Calculated properties

Within DFT-r2SCAN, a sheet of HfSeTe is found to have an electron affinity of 4.73 eV.

Within DFT-PBEsol, a sheet of Ge1 S1 Se1 (constrained to the SnSSe lattice) (remark: doubtful) is found to have an electron affinity of 5.86 eV.

A sheet of Sb4 Se1 Te5 was studied in RPBE, where its electron affinity equals 4.04 eV.

A sheet of Ge1 Sb1 Se4 Y1 (constrained to the GeBiSbSe4 lattice) was studied in DFT-PBEsol, where its electron affinity equals 4.70 eV.

Within DFT-PBE, a sheet of Mn1 Ni1 P2 S6 (+2% uniaxial strain along the shortest lattice vector, other dimensions fixed) is found to have an electron affinity of 5.18 eV.

Within HSE06@PBE, a sheet of Ga1 Se1 (+1.5% uniaxial strain along the shortest lattice vector, other dimensions fixed) is found to have an electron affinity of 3.61 eV.

A sheet of Pt3 S1 Se5 was studied in LAK (remark: doubtful), where its electron affinity equals 4.50 eV.

Within DFT (LDA), a sheet of Ge1 S1 (under an in-plane biaxial strain of +2.4%) is found to have an electron affinity of 3.79 eV.

A sheet of Mn1 P1 S3 (under an in-plane biaxial strain of -1.5%) was studied in DFT-PBE, where its electron affinity equals 5.18 eV.

Within DFT-PBEsol, a sheet of In1 S1 is found to have an electron affinity of 4.57 eV.

Within HSEsol, a sheet of Cu1 I1 is found to have an electron affinity of 2.42 eV.

A sheet of Ge1 Sb2 Se4 was studied in DFT-r2SCAN (remark: doubtful), where its electron affinity equals 4.67 eV.

A sheet of Hf1 S1 Se1 (under an in-plane biaxial strain of +0.75%) was studied in DFT-PBE, where its electron affinity equals 4.93 eV.

Within DFT-PBEsol, a sheet of Al1 In1 O3 (constrained to the GaAlO3 lattice) (remark: doubtful) is found to have an electron affinity of 7.60 eV.

Within DFT (LDA), a sheet of As4 S3 Se3 is found to have an electron affinity of 5.14 eV.

Within DFT-PBE, a sheet of Nb1 Re1 S2 Te2 (under an in-plane biaxial strain of +3.6%) (remark: doubtful) is found to have an electron affinity of 3.93 eV.